Computed values

| Compound | System | Functional | Mean Born effective charge of Nb [e] | Mean Born effective charge of Hf [e] | Mean Born effective charge of Zr [e] | Mean Born effective charge of Sr [e] | Mean Born effective charge of O [e] |
|---|---|---|---|---|---|---|---|
| Hf$_{0.5}$Zr$_{0.5}$O$_{2}$ (polar orthorhombic, No. 29) doped with Sr and Nb on 6.25% and 12.5% of the cation sites respectively | unstressed, disorder represented by a single Hf$_{13}$Zr$_{13}$Nb$_{4}$Sr$_{2}$O$_{64}$ quasirandom cell | r²SCAN+rVV10 | 6.19 | 5.32 | 5.37 | 2.65 | -2.64 |